Calculated properties

With r2SCAN shifted to the HSE06 gap, we obtain for GaGeO3 (P-31m) a threshold energy for direct absorption of 1 per micrometer of 4.07 eV, a computed onset–gap separation (E_onset − E_gap) of 0.14 eV, a threshold energy for direct absorption of 10 per micrometer of 5.25 eV, an α at 589 nm (direct transitions only) of 0.00 per μm and a maximum theoretical PV efficiency for a 0.5-micrometer-thick absorber (direct absorption only) of 0.0 %.